Computed values

1. O site occupied by F in a stack of amorphous HfO2 between two TiN(001) contacts with an extra 5.2 O per nm², 1.9 Å from the terminating plane of the electrode at interface 1, local bonding 1 Hf + 1 Ti, density per area 8.6×10¹³ cm⁻²: r2SCAN (remark: one site in one model) number of electrons transferred from the defect to the electrode (Bader) 0.28, nearest-neighbor distance of the F atom, to Ti 1.92 angstrom, charge state of the F atom by Bader charge partitioning -0.75 e